DFT results

MgPdZn$_2$ (Pmmn); r2SCAN; Re ε$_r$ at 633 nm wavelength: -16; dielectric loss factor ε″ at 633 nm wavelength: 11
ZrZnSi (Pnma); r2SCAN; single-crystal elastic constant C44: 82.1 GPa; single-crystal elastic constant C55: 95.6 GPa; single-crystal elastic constant C66: 106 GPa